Relaxed structures from a DFT study of SrCp2 adsorbed on α-cristobalite SiO2(101) with 4.9 single silanols per nm²

They can include metastable forms and reference structures, such as a clean host or a free molecule. Learned potentials proposed many of the starting structures, and made any amorphous part.

A slab (C10H26O64Si32Sr), relaxed in r2SCAN+rVV10 with the first 40 atoms held:
133
Lattice="12.8567 0 0 -2.0524 12.6918 0 0 0 29" pbc="T T F"
H 7.08 2.814 5
H 3.353 5.987 5
H -0.375 9.16 5
H 8.755 12.333 5
H 1.73 0.184 5.474
H 10.859 3.357 5.474
H 7.132 6.53 5.474
H 3.405 9.703 5.474
O 5.86 1.102 6.332
O 2.133 4.275 6.332
O 11.262 7.448 6.332
O 7.535 10.621 6.332
Si 6.589 2.542 6.355
Si 2.862 5.715 6.355
Si -0.866 8.888 6.355
Si 8.264 12.061 6.355
Si 2.254 0.294 6.843
O 9.267 0.518 6.773
Si 11.383 3.467 6.843
O 5.539 3.691 6.773
Si 7.656 6.64 6.843
O 1.812 6.864 6.773
Si 3.929 9.813 6.843
O 10.941 10.037 6.773
O 0 2.816 6.898
O 9.129 5.989 6.898
O 5.402 9.162 6.898
O 1.675 12.335 6.898
Si 5.232 0.017 7.345
O 2.383 1.84 7.29
Si 1.505 3.19 7.345
O 11.512 5.013 7.29
Si 10.634 6.363 7.345
O 7.785 8.186 7.29
Si 6.907 9.536 7.345
O 4.058 11.358 7.29
O 7.806 2.577 7.414
O 4.078 5.75 7.414
O 0.351 8.923 7.414
O 9.48 12.096 7.414
Si 1.646 8.067 7.843
Si 9.103 1.718 7.855
O 10.408 2.672 7.865
Si 5.376 4.893 7.851
O 6.68 5.847 7.864
O 2.956 9.013 7.866
Si 10.781 11.239 7.853
O -0.773 12.193 7.864
O 5.258 0.665 8.821
O 1.549 3.825 8.828
O 10.668 6.982 8.834
O 6.938 10.126 8.848
O 5.173 4.32 9.346
O 1.385 7.503 9.329
O 8.902 1.148 9.354
O 10.599 10.68 9.359
O 0.121 2.117 10.197
O 1.871 11.578 10.201
Si 4.631 0.341 10.266
Si 0.892 3.538 10.269
O 9.226 5.307 10.263
Si 10.027 6.713 10.285
Si 6.337 9.877 10.323
O 5.588 8.448 10.376
O -0.135 4.727 10.633
O 9.021 7.924 10.639
O 3.537 1.468 10.654
O 5.301 11.07 10.654
Si 1.961 7.647 10.83
Si 9.408 1.319 10.885
Si 5.678 4.46 10.877
O 3.433 6.996 10.878
Si -1.739 10.87 10.883
O 7.161 3.855 11.046
O 10.885 0.69 11.062
O -0.259 10.26 11.071
Si 12.419 1.112 11.342
O 9.53 2.874 11.305
O 2.095 9.188 11.296
O -1.648 12.425 11.311
O 5.804 0.394 11.374
O 2.059 3.532 11.399
Si 8.69 4.249 11.377
O 5.758 6 11.358
O 11.195 6.704 11.404
Si 4.919 7.384 11.395
O 7.522 9.929 11.427
Si 1.291 10.586 11.353
O 8.385 0.515 11.849
Si 3.371 2.643 11.753
O 4.665 3.595 11.794
Si -0.325 5.875 11.76
O 0.958 6.844 11.811
Si 8.842 9.056 11.778
O 10.105 10.061 11.848
Si 5.057 12.216 11.772
O -0.195 1.933 12.718
O 1.472 11.319 12.799
O 8.95 4.854 12.863
H 3.292 5.65 12.861
O 4.918 8.067 12.868
H 8.637 5.742 13.073
O 3.067 1.991 13.222
O -0.475 5.184 13.236
O 8.67 8.225 13.164
H 2.362 11.297 13.179
O 4.687 11.52 13.196
H 3.095 1.027 13.279
H 5.015 10.629 13.357
H 11.496 4.873 13.467
H 12.351 1.637 13.606
H 4.492 7.524 13.556
C 3.196 5.579 13.934
H 8.531 8.69 13.99
H 1.552 7.023 14.387
Sr 1.259 3.62 14.541
H 4.692 4.013 14.47
C 2.25 6.274 14.734
C 3.899 4.68 14.775
H 11.711 0.704 15.051
H 10.549 3.13 15.121
C 12.11 1.59 15.535
C 11.463 2.848 15.63
C 3.381 4.812 16.077
C 2.368 5.797 16.052
C 0.362 1.601 16.419
H 1.024 0.769 16.616
C 12.167 3.625 16.57
H 11.914 4.63 16.88
H 1.794 6.137 16.903
H 3.724 4.278 16.952
C 0.387 2.851 17.064
H 1.101 3.166 17.811

A slab (C10H26O64Si32Sr), relaxed in r2SCAN+rVV10 with the first 40 atoms held:
133
Lattice="12.8567 0 0 -2.0524 12.6918 0 0 0 29" pbc="T T F"
H 7.08 2.814 5
H 3.353 5.987 5
H -0.375 9.16 5
H 8.755 12.333 5
H 1.73 0.184 5.474
H 10.859 3.357 5.474
H 7.132 6.53 5.474
H 3.405 9.703 5.474
O 5.86 1.102 6.332
O 2.133 4.275 6.332
O 11.262 7.448 6.332
O 7.535 10.621 6.332
Si 6.589 2.542 6.355
Si 2.862 5.715 6.355
Si -0.866 8.888 6.355
Si 8.264 12.061 6.355
Si 2.254 0.294 6.843
O 9.267 0.518 6.773
Si 11.383 3.467 6.843
O 5.539 3.691 6.773
Si 7.656 6.64 6.843
O 1.812 6.864 6.773
Si 3.929 9.813 6.843
O 10.941 10.037 6.773
O 0 2.816 6.898
O 9.129 5.989 6.898
O 5.402 9.162 6.898
O 1.675 12.335 6.898
Si 5.232 0.017 7.345
O 2.383 1.84 7.29
Si 1.505 3.19 7.345
O 11.512 5.013 7.29
Si 10.634 6.363 7.345
O 7.785 8.186 7.29
Si 6.907 9.536 7.345
O 4.058 11.358 7.29
O 7.806 2.577 7.414
O 4.078 5.75 7.414
O 0.351 8.923 7.414
O 9.48 12.096 7.414
Si 1.646 8.067 7.843
Si 9.103 1.718 7.855
O 10.408 2.672 7.865
Si 5.377 4.893 7.851
O 6.68 5.847 7.864
O 2.956 9.013 7.866
Si 10.781 11.239 7.853
O -0.773 12.193 7.864
O 5.258 0.666 8.821
O 1.549 3.826 8.828
O 10.668 6.982 8.834
O 6.94 10.128 8.848
O 5.174 4.319 9.346
O 1.386 7.502 9.329
O 8.901 1.148 9.354
O 10.6 10.679 9.359
O 0.122 2.117 10.197
O 1.871 11.579 10.203
Si 4.632 0.341 10.267
Si 0.893 3.539 10.269
O 9.231 5.305 10.264
Si 10.029 6.713 10.285
Si 6.339 9.877 10.322
O 5.59 8.447 10.37
O -0.135 4.726 10.634
O 9.021 7.922 10.64
O 3.54 1.469 10.658
O 5.302 11.069 10.653
Si 1.964 7.647 10.829
Si 9.409 1.317 10.885
Si 5.681 4.461 10.877
O 3.435 6.997 10.876
Si -1.737 10.868 10.883
O 7.163 3.855 11.045
O 10.887 0.689 11.058
O -0.258 10.258 11.071
Si 12.421 1.11 11.34
O 9.532 2.872 11.306
O 2.097 9.188 11.294
O -1.647 12.423 11.311
O 5.807 0.393 11.374
O 2.062 3.535 11.398
Si 8.693 4.247 11.377
O 5.762 6.002 11.355
O 11.197 6.705 11.405
Si 4.922 7.385 11.392
O 7.523 9.927 11.427
Si 1.292 10.586 11.353
O 8.388 0.513 11.849
Si 3.373 2.646 11.755
O 4.668 3.598 11.795
Si -0.323 5.875 11.761
O 0.961 6.844 11.81
Si 8.842 9.055 11.778
O 10.106 10.06 11.847
Si 5.058 12.215 11.772
O -0.195 1.932 12.716
O 1.473 11.316 12.8
O 8.953 4.852 12.863
H 3.311 5.651 12.858
O 4.924 8.071 12.863
H 8.638 5.739 13.075
O 3.069 2 13.226
O -0.47 5.186 13.237
O 8.671 8.225 13.165
H 2.362 11.296 13.179
O 4.689 11.518 13.196
H 3.095 1.036 13.288
H 5.015 10.626 13.355
H 11.502 4.87 13.467
H 12.385 1.619 13.605
H 4.499 7.529 13.553
C 3.213 5.588 13.932
H 8.528 8.691 13.991
H 1.572 7.04 14.371
H 4.704 4.022 14.481
Sr 1.274 3.638 14.55
C 2.268 6.292 14.724
C 3.912 4.694 14.78
H 10.59 2.911 15.025
H 11.972 0.596 15.12
C 12.258 1.535 15.583
C 11.501 2.734 15.584
C 2.381 5.824 16.046
C 3.392 4.836 16.08
C 0.465 1.69 16.507
C 12.097 3.619 16.505
H 11.744 4.612 16.75
H 1.188 0.931 16.774
H 1.806 6.171 16.893
H 3.731 4.306 16.959
C 0.355 2.969 17.083
H 1.007 3.383 17.838
